Formula	Space group	Method	Result
Sc8NiCu2	C2/m	r²SCAN	m(Ni) 0.49 μB
CaMgAuAl	Cmc2_1	r²SCAN	400–700 nm absorption cross section per volume of a sphere in water in the small-particle limit 18 μm²/μm³; 700–1350 nm absorption cross section per volume of a sphere in water in the small-particle limit 6.6 μm²/μm³
RbCdVBr6	C2	r2SCAN+U+rVV10	effective mass of electrons 24.00 m0
BaPtCd2	Cmcm	r²SCAN	L* value 78; CIELAB a* (+ red, − green) 3; b* (CIELAB color) 4; colour coordinate C* (CIELAB) 5